DFT results

Compound; System; Theory; Shortest Mo–Mo bond length [angstrom]; max. Mo-Mo bond distance [angstrom]; d(Mo–N_ads) [angstrom]; d(Mo–C_ads) [angstrom]
bare Mo(110) surface; "surface Mo atom (bonded to 10 Mo, and to N and C of the adsorbate; level with the adsorbate-free surface's top heavy atom; one of 2 alike) beside intact adsorbed 1,3-dimethylimidazol-2-ylidene, surface coverage 0.89 nm⁻²"; r2SCAN+rVV10; 2.70; 3.16; 2.11; 2.43